We ran r2SCAN on a two-dimensional (2D) nanosheet of GaInSSe (remark: doubtful: it includes the strain energy of another functional's geometry) and found that its enthalpy of formation is -0.69 eV/atom. When Ni₃Mo [Pmmn] is calculated with LDA, the enthalpy of formation is -0.16 eV/atom. We ran PBEsol on Pd₂SiGe [P2₁/c] (2/2 SL) and found that its enthalpy of formation is -0.57 eV/atom. We ran PET-OMAD-S (machine-learned potential) on Pb₂NbTaS₄ [P3̄m1] (2/2 SL) and found that its enthalpy of formation is -0.97 eV/atom. When GaAlIn₄Sb₆ [P3m1] (2/2 SL) is calculated with revPBE (remark: doubtful: it includes the strain energy of another functional's geometry), the enthalpy of formation is -0.15 eV/atom. When InAlGa₂N₂As₂ [P3m1] (2/2 SL) is calculated with PBE, the enthalpy of formation is 0.00 eV/atom. When BaPbHfSnO6 [P4/mmm] (2 + 2 superlattice) is calculated with PBEsol, the enthalpy of formation is -2.49 eV/atom. We ran PET-OMat-S (machine-learned potential) on EuTl2 [P63/mmc] and found that its enthalpy of formation is -0.35 eV/atom. When SiGeO4 [F-43m] is calculated with PBEsol, the enthalpy of formation is -2.22 eV/atom. We ran PBE on AlInGa2Sb4 [P-4m2] (1 + 1 superlattice) and found that its enthalpy of formation is -0.14 eV/atom. When WNbGe₂Si₂ [Cmmm] is calculated with PET-OMat-S (machine-learned potential), the enthalpy of formation is -0.22 eV/atom. We ran MACE-MPA-0+D3(BJ) (machine-learned potential) on CsRbO2 [Pmmn] (3 + 3 superlattice) and found that its enthalpy of formation is -1.23 eV/atom. When HfCl₄ [P2/c] is calculated with r2SCAN (remark: doubtful: it includes the strain energy of another functional's geometry), the enthalpy of formation is -2.11 eV/atom. Measurements on it find a formation enthalpy of -237 kcal/mol (298 K). When a sheet of SbGaSe2S is calculated with PET-MAD-S 1.6+D3(BJ) (machine-learned potential), the enthalpy of formation is -0.36 eV/atom. When BiOCl [P4/nmm] is calculated with LDA, the enthalpy of formation is -1.57 eV/atom. In experiments on BiOCl (P4/nmm), the formation enthalpy is -371 kJ/mol (298 K). When CoZrHfP [P1̄] (2/2 SL) is calculated with MACE-MPA-0 (machine-learned potential), the enthalpy of formation is -0.94 eV/atom. We ran revPBE on PtPdGeSi [P2₁] (2/2 SL) (remark: doubtful: it includes the strain energy of another functional's geometry) and found that its enthalpy of formation is -0.50 eV/atom. We ran r2SCAN on SnKP [P6₃mc] and found that its enthalpy of formation is -0.45 eV/atom. We ran PBE on Ni3SeS [R32] (2 + 2 superlattice) (remark: doubtful: it includes the strain energy of another functional's geometry) and found that its enthalpy of formation is -0.28 eV/atom. When SnZrS₂Se₂ [P3m1] is calculated with LDA (remark: doubtful: it includes the strain energy of another functional's geometry), the enthalpy of formation is -1.07 eV/atom. When Ni₂BaAs₂ [C2/m] is calculated with r2SCAN (remark: doubtful: it includes the strain energy of another functional's geometry), the enthalpy of formation is -0.73 eV/atom. When Ga2NP [P3m1] is calculated with LDA (remark: doubtful: it includes the strain energy of another functional's geometry), the enthalpy of formation is -0.38 eV/atom. We ran PBE on Cu₃NiIr₂Co₂ [P2] (1/1 SL) and found that its enthalpy of formation is 0.11 eV/atom. When a two-dimensional (2D) nanosheet of MoS₂ is calculated with r²SCAN+rVV10 (remark: doubtful: it includes the strain energy of another functional's geometry), the enthalpy of formation is -0.99 eV/atom.